Crystal  Space group  System  Method  Result
D019 Mg0.25Cd0.75(0001) slab  -  d_slab = 5.1 Å  r²SCAN  vacuum work function 3.89 eV
NiFe3O4  Pmmm  (001) biaxial strain ε = +1% (a {110} plane of the underlying cubic structure)  GGA-PBEsol  maximum site-projected spin moment 3.662 μB